DFT results

1. a free-standing (0001) film of 7 cation layers cut from α (corundum, R-3c) Al2O3, indexed on a 4.8 × 4.8 × 13.0 Å cell, 2×2 cell, bare, doped with 1 La for Al per 78 Å² cell, dopants in the outermost cation layer: PBEsol on r²SCAN+rVV10 geometries (remark: not checked against measurements) solution energy (taking up hexagonal La2O3 and giving off corundum) -0.243 eV per La, vacuum-level offset of the doped film minus that of the undoped film (dopant-side face relative to the opposite face) -1.35 eV